Calculated properties

Formula  Space group  System  Functional  Remark  net spin magnetic moment per cell [μ_B]  Highest spin moment of any atom [μ_B]
Sc4InN5  I4/mmm  Cd substituting for In, 1 in 5  DFT (LDA)  doubtful  0.407  0.088
tetragonal ordered ZnS0.6Se0.4  I-4m2, tetragonal  substitutional Bi on the Zn site (next to 4 S), 1 in 25  DFT-PBEsol  doubtful  0.250  0.048
trigonal ordered In0.75Al0.25N  P3m1, trigonal  substitutional C on the N site (site 3 of 4), 25% C  DFT-PBEsol  doubtful  0.210  0.095
AlP  I-4m2  neutral Al vacancy, under -2% of biaxial strain in the (001) plane, 32-atom cell  PBE+D3(BJ)  doubtful: the moment doesn't fit the electron count, so bands are partly filled on this k-mesh  0.698  0.127